Task: estimate the DFT-r2SCAN result for BaYBS4 (No. 12) (in the BaBiBS4 lattice) (remark: without LO-TO splitting).
Answer: highest zone-center phonon frequency 871 cm-1

Task: estimate the PET-OMat-S+D3(BJ) (machine-learned potential) result for SeO3 (P21/c).
Answer: lowest optical phonon at the zone centre (negative if imaginary) 35.05 cm⁻¹

Q: What does DFT-r2SCAN give for NaHgTe (No. 12)?
A: The static dielectric constant is 11.

Task: estimate the DD-PBE0 result for AuAlS2 (No. 13).
Answer: calculated smallest direct gap 2.118 eV

Task: estimate the M11 result for Cd5ZnS2Te4 (No. 156).
Answer: calculated smallest direct gap 5.469 eV

Task: estimate the DFT-PBEsol result for InSnF5 (No. 71).
Answer: lowest optical phonon at the zone centre (negative if imaginary) 24.25 cm⁻¹, mean electronic relative permittivity 2.841 and long-wavelength refractive index (mean over directions) 1.685

Task: estimate the DFT (LDA) result for Cu3AsSe4 (No. 215).
Answer: bulk modulus 80 GPa

Task: estimate the DFT-HSE06 result for InGa2N2As (No. 156).
Answer: elastic Debye temperature 378.3 K

Q: What does DFT-r2SCAN give for BaCaAs2 (P-6m2)?
A: The lattice constant a is 4.777 Å, the lattice constant c is 6.398 Å, the density is 4.299 g/cm³ and the mean distance to the nearest neighbour is 2.866 Å.

Q: What does MACE-MPA-0 (machine-learned potential) give for K2SrCdCl6 (Fm-3m) (remark: without LO-TO splitting)?
A: The highest zone-center phonon frequency is 275 cm-1.

Task: estimate the DFT-r2SCAN result for Cu2ZnSnS4 (I-4) (-1.2% biaxial strain in the (001) plane).
Answer: energy relative to the unstrained cell 1.553 meV/atom and mean in-plane stress, positive in tension -1.066 GPa

Q: What does TM give for Al2NP (Cm) (-3% uniaxial strain along [100], other dimensions held)?
A: The energy relative to the unstrained cell is 10.80 meV/atom and the uniaxial stress, positive in tension is -7.927 GPa.

Q: What does MACE-MPA-0 (machine-learned potential) give for Ag2GeSn (P4/mmm)?
A: The shear modulus (Hill average) is 7.71 GPa, the Young's modulus (Hill average) is 22.19 GPa, the elastic constant C11 is 71.46 GPa, the elastic constant C12 is 57.80 GPa, the elastic constant C13 is 53.03 GPa and the elastic constant C33 is 76.33 GPa.

Q: What does DD-RSH-CAM give for CsNaMg2SbAs (No. 44)?
A: The calculated band gap is 1.6 eV.

Q: What does DFT-PBEsol give for Ti6NbMoC4 (No. 160)?
A: The elastic constant C33 is 328.1 GPa, the elastic constant C44 is 39.54 GPa, the Poisson's ratio (Hill average) is 0.385, the longitudinal speed of sound in a polycrystal is 6.327 km/s, the transverse speed of sound in a polycrystal is 2.732 km/s and the elastic Debye temperature is 392.5 K.

Measurements on unstrained Mn3Ge (D0_22, I4/mmm) find a saturation moment per atom of 0.23 μB (298 K, composition Mn3.4Ge).
Q: What does LAK give for Cu3Au-type Mn3Ge (biaxially strained by -2% in the (001) plane)?
A: The net magnetic moment is 2.9 μB/atom.

Q: What does DFT-PBEsol give for BaSrAuSb (No. 216)?
A: The formation energy is -0.9 eV/atom.

Q: What does DFT-r2SCAN give for Ca2LaTaO6 (No. 12) (remark: without LO-TO splitting)?
A: The highest zone-center phonon frequency is 774 cm-1.

Task: estimate the DFT-r2SCAN result for Sc4SnO2Se (P-6m2).
Answer: resistivity from phonons at 300 K (in the basal plane) 32.33 μΩ cm, resistivity from phonons at 300 K (along c) 231.6 μΩ cm, electron-phonon coupling constant λ 0.586 and electrons' mean free path at 300 K 4.444 nm

Q: What does r2SCAN+D3(BJ) give for ScVO2Br2 (No. 25)?
A: The net magnetic moment is 0.3 μB/atom.

Q: What does DFT-PBEsol give for SrCaNH (R3m)?
A: The lowest optical phonon at the zone centre (negative if imaginary) is 142.7 cm⁻¹, the mean electronic relative permittivity is 5.660 and the long-wavelength refractive index (mean over directions) is 2.379.

Task: estimate the PET-OMAD-S+D3(BJ) (machine-learned potential) result for Mo3S3Se2Te (No. 156) (ε_[1-100] = +1.6%, uniaxial) (remark: without LO-TO splitting).
Answer: highest zone-center phonon frequency 438 cm-1

Q: What does DFT-HSE06 give for half-Heusler HfPtGe (F-43m) (+3.6% uniaxial strain along [001]) (remark: without LO-TO splitting)?
A: The highest zone-center phonon frequency is 188 cm-1.

Q: What does r2SCAN+D3(BJ)-ATM give for NbTiC2 (No. 123) (in the ZrTiC2 lattice)?
A: The resistivity times mean free path, ρλ (in the basal plane) is 10.32 10⁻¹⁶ Ω m² and the resistivity times mean free path, ρλ (along c) is 9.958 10⁻¹⁶ Ω m².

Q: What does HSE12s give for CaY2AlO (No. 123)?
A: The bulk modulus is 79 GPa.

Task: estimate the DFT-PBEsol result for YHfZr2N (No. 123).
Answer: bulk modulus 124 GPa

Q: What does HSE12s+SOC give for Ni4AuGa3 (No. 123)?
A: The density of states within about 0.2 eV of the Fermi level is 0.375 states/eV per atom.

Q: What does DFT-PBEsol give for MnRuNiAl (F-43m)?
A: The volume is 12 Å³/atom.

Q: What does DFT-r2SCAN give for RuPb2 (No. 140) (at 1.5 gigapascals)?
A: The change in volume is -1.415 %.

Task: estimate the PBEsol+SOC result for CdCo3Ge2 (No. 191).
Answer: density of states within about 0.2 eV of the Fermi level 0.929 states/eV per atom, largest spin moment on one atom 0.337 μB and largest orbital moment on one atom, in size 0.028 μB

Task: estimate the PET-OMat-S (machine-learned potential) result for Si5Ge3Sn2 (No. 160) (at 2 gigapascals).
Answer: lowest optical phonon at the zone centre (negative if imaginary) 36.22 cm⁻¹

Task: estimate the MACE-MPA-0 (machine-learned potential) result for MgHg2S3 (Cc) (+1.2% uniaxial strain along [010]).
Answer: volume 26 Å³/atom